compound  symmetry  system  theory  substitution energy [eV]
Pt8In2P  Cmmm, #65  lead replacing indium, 1/6 substitution  r²SCAN  1.35
Zr2PdAu3  P4mm, #99  cadmium replacing palladium, 1/4 substitution  PET-OMat-S (machine-learned potential)  1.59